crystal	symmetry	system	theory	remark	result
Ca₄ZrPd₅	-	(110)-oriented slab, ~10 Å thick ({110} of the parent cubic lattice), outermost Ca replaced by La	PBEsol	-	average nearest-neighbor distance 2.842 Å; height difference Δz between the highest and lowest atoms 7.862 Å; first-neighbor distance from a substitutional site to the film's host atoms 2.882 Å
YNiGa₂(001) surface	Cmcm, No. 63	thickness t = 9.9 Å	r²SCAN	-	average nearest-neighbor distance 2.538 Å; height difference between the highest and lowest nuclei in the film 8.946 Å; shortest interatomic distance d_min 2.408 Å
Sb2AsS2	C2/m	sheet, 3 layers	HSE06+D3	-	average nearest-neighbor distance 2.443 Å; height difference Δz between the highest and lowest atoms 13.62 Å; mean layer spacing 5.404 Å
sodium tetrathiotantalate(100) surface	I4̄2m, No. 121	thickness t = 9.2 Å	HSE06	-	average nearest-neighbor distance 2.411 Å; height difference between the highest and lowest nuclei in the film 9.104 Å; shortest interatomic distance d_min 2.234 Å
MnRh₅In₄(110) surface	P4/mmm, No. 123	thickness t = 4.5 Å	PBEsol	-	average nearest-neighbor distance 2.664 Å; height difference between the highest and lowest nuclei in the film 2.683 Å; shortest interatomic distance d_min 2.478 Å
Hf₂TiNbN₄(112̄0) surface	R3m, No. 160	thickness t = 4.7 Å	r²SCAN	-	average nearest-neighbor distance 2.088 Å; height difference between the highest and lowest nuclei in the film 3.332 Å; shortest interatomic distance d_min 1.986 Å
Sc4Zr5	I4/mmm	(110) surface, 20.2 Å film	r²SCAN	-	average nearest-neighbor distance 3.110 Å; height difference between the highest and lowest nuclei in the film 18.10 Å; shortest interatomic distance d_min 2.983 Å
MgScGa(101̄0) surface	P6̄2m, No. 189	thickness t = 6.0 Å	r²SCAN	-	average nearest-neighbor distance 2.688 Å; height difference between the highest and lowest nuclei in the film 4.417 Å; shortest interatomic distance d_min 2.616 Å
HoCuAs2	P4/nmm	(100) surface, 3.9 Å film	PBEsol	-	average nearest-neighbor distance 2.529 Å; height difference between the highest and lowest nuclei in the film 3.416 Å; shortest interatomic distance d_min 2.372 Å
Pt₂Ga₂Al(112̄0) surface	P3̄m1, No. 164	thickness t = 12.7 Å	r²SCAN	-	average nearest-neighbor distance 2.516 Å; height difference between the highest and lowest nuclei in the film 10.76 Å; shortest interatomic distance d_min 2.494 Å
HfZr3Pd2	P4mm	(110) surface, 9.3 Å film	r²SCAN	-	average nearest-neighbor distance 2.760 Å; height difference between the highest and lowest nuclei in the film 6.940 Å; shortest interatomic distance d_min 2.672 Å
ZrPtZn₂(110) surface	F4̄3m, No. 216	thickness t = 8.9 Å	r²SCAN	-	average nearest-neighbor distance 2.637 Å; height difference between the highest and lowest nuclei in the film 8.104 Å; shortest interatomic distance d_min 2.614 Å
Cd₂HgTe₃(100) surface	Cmc2₁, No. 36	thickness t = 13.8 Å	HSE06	-	average nearest-neighbor distance 2.797 Å; height difference between the highest and lowest nuclei in the film 12.00 Å; shortest interatomic distance d_min 2.768 Å
Fe₅Ni(010) surface	C2/m, No. 12	thickness t = 3.6 Å	PBEsol	not the ground state	average nearest-neighbor distance 2.407 Å; height difference between the highest and lowest nuclei in the film 2.405 Å; shortest interatomic distance d_min 2.403 Å
RbSb(001) surface	P2₁2₁2₁, No. 19	thickness t = 12.7 Å	HSE06	-	average nearest-neighbor distance 3.257 Å; height difference between the highest and lowest nuclei in the film 11.56 Å; shortest interatomic distance d_min 2.862 Å
La₅IrGa₂(010) surface	Pbam, No. 55	thickness t = 6.0 Å	r²SCAN	-	average nearest-neighbor distance 2.924 Å; height difference between the highest and lowest nuclei in the film 4.717 Å; shortest interatomic distance d_min 2.683 Å